Computed values

With ωB97M-V/SMD//B3LYP-D4, we obtain for the first activated complex formed as HF splits the aluminum–antimony bond of AlCl₂(H₂O)-SbH₂ (a cluster mimicking AlSb) in aqueous solution (3 further explicit waters, etchant at 1 mol/L, a path on which the metal first binds the new group; at this point: Al-F forms and H transfer) a Wiberg bond order between the central Al and the leaving Sb of 0.89, a net atomic charge of the aluminum centre from intrinsic atomic orbitals of 0.91 e, a net atomic charge of the leaving Sb from IAO population analysis of -0.04 e and a Wiberg bond index of the forming Al–F bond of 0.16.